Simulation summary

| Formula | Space group | Method | Superconducting critical temperature Tc (isotropic Migdal–Eliashberg, r2SCAN, with any spin–orbit coupling correction) [K] |
|---|---|---|---|
| ZnNi₃Sc₃ | Cmcm, no. 63 | isotropic Eliashberg theory in r2SCAN | 0.0 |